DFT results

PET-MAD-S 1.6 (machine-learned potential) predicts that an Au-on-Cd substitution (Au_Cd) (site 1 of 3) in ordered Cd0.75Hg0.25Se in P3m1, trigonal (on 1 of 12 sublattice sites) has a substitution energy of 2.22 eV.

DFT-PBEsol gives a Ga-on-Sn substitution (Ga_Sn) in Sr2HfSnO6 in I4/m, tetragonal (on 1 of 4 sublattice sites) (remark: doubtful: it includes the strain energy of another functional's geometry) a substitution energy of 1.08 eV.

DFT-r2SCAN gives I substituting for Te (site 3 of 4) in WMo3Te8 in Pmm2 (1 in 16) (remark: doubtful: it includes the strain energy of another functional's geometry) a substitution energy of 0.99 eV.

rVV10 gives a S-on-P substitution (S_P) in MoP in P3m1, trigonal (on 1 of 18 sublattice sites) (remark: doubtful: it includes the strain energy of another functional's geometry) a substitution energy of 0.39 eV.

DFT-r2SCAN gives Co substituting for Rh (12-fold site) in Rh3Si2 in P-3m1 (1 in 18) a substitution energy of 1.08 eV.

DFT-PBEsol gives an Al-on-Sn substitution (Al_Sn) in ordered Sn0.125Si0.375Ge0.5 in P-43m, cubic (on 1 of 4 sublattice sites) (remark: doubtful) a substitution energy of 0.01 eV.

MACE-MPA-0+D3(BJ) (machine-learned potential) predicts that a Cl-on-Se substitution (Cl_Se) in 1T-SnSe2 in P-3m1, trigonal (on 1 of 18 sublattice sites) has a substitution energy of -1.12 eV.

DFT (LDA) predicts that W substituting for Nb in TaNbC2 in P-6m2 (1 in 9) has a substitution energy of 0.02 eV.

vdW-DF-C09 gives Ga substituting for Al (next to 3 Ag, 6 Al and 3 Cu) in AgCu2Al2 in R3m (1 in 14) (remark: doubtful: it includes the strain energy of another functional's geometry) a substitution energy of 0.17 eV.

DFT-PBEsol gives an Al-on-Sn substitution (Al_Sn) in SnSi2 in I-4m2, tetragonal (on 1 of 10 sublattice sites) a substitution energy of 0.34 eV.

DFT-PBE predicts that S substituting for N (site 1 of 4) in Ge3N4 in P31c (1 in 16) (remark: doubtful: it includes the strain energy of another functional's geometry) has a substitution energy of 2.67 eV.

SevenNet-l3i5 (machine-learned potential) gives a Cl-on-S substitution (Cl_S) (next to 3 W) in WTaS4 in P-6m2, hexagonal (on 1 of 16 sublattice sites) (remark: doubtful: it includes the strain energy of another functional's geometry) a substitution energy of 0.61 eV.

rev-vdW-DF2 gives a Cr-on-Mo substitution (Cr_Mo) in ordered W0.5Mo0.5S2 in P-6m2, hexagonal (on 1 of 4 sublattice sites) (remark: doubtful) a substitution energy of 0.82 eV.

SevenNet-l3i5 (machine-learned potential) gives F substituting for O (site 1 of 2) in SrCa2Cu3O6 in P2/m (1 in 12) a substitution energy of -1.49 eV.

DFT-PBE gives a Ba-on-K substitution (Ba_K) (14-fold site) in K2H4PN in Pm, monoclinic (on 1 of 8 sublattice sites) a substitution energy of -0.17 eV.

PET-OMat-S (machine-learned potential) predicts that an As-on-Se substitution (As_Se) in Cd2ZnSeTe2 in P3m1, trigonal (on 1 of 4 sublattice sites) has a substitution energy of 1.50 eV.

DFT-r2SCAN predicts that a Ni-on-Ti substitution (Ni_Ti) in ordered SrZr0.5Ti0.5O3 in I4/m, tetragonal (on 1 of 4 sublattice sites) (remark: doubtful: it includes the strain energy of another functional's geometry) has a substitution energy of 8.22 eV.

DFT-PBEsol predicts that an Al-on-Si substitution (Al_Si) in ordered Sn0.5Si0.5C in R3m, rhombohedral (on 1 of 7 sublattice sites) (remark: doubtful: it includes the strain energy of another functional's geometry) has a substitution energy of 0.74 eV.

r2SCAN+D3(BJ) predicts that an In-on-Sn substitution (In_Sn) (site 1 of 2) in ordered Sn0.5Ge0.25Si0.25O2 in Imm2, orthorhombic (on 1 of 8 sublattice sites) has a substitution energy of 2.47 eV.

r2SCAN+SOC predicts that a Ga-on-Al substitution (Ga_Al) in TiTaAlC in P-3m1, trigonal (on 1 of 8 sublattice sites) (remark: doubtful: it includes the strain energy of another functional's geometry) has a substitution energy of -0.05 eV.

PBE+D3 predicts that Zn substituting for Li in LiAlPI in R3m (1 in 7) (remark: doubtful: it includes the strain energy of another functional's geometry) has a substitution energy of -0.06 eV.

rVV10 predicts that Sc substituting for Mo in WMoSTe3 in P3m1 (1 in 4) has a substitution energy of -0.37 eV.

SevenNet-l3i5+D3(BJ) (machine-learned potential) predicts that a Cd-on-In substitution (Cd_In) (site 1 of 3) in ordered In0.75Ga0.25S in P3m1, trigonal (on 1 of 12 sublattice sites) has a substitution energy of 0.72 eV.

PET-MAD-S 1.6 (machine-learned potential) predicts that Pb substituting for As in NbSiAs in P4/nmm (1 in 8) has a substitution energy of 1.80 eV.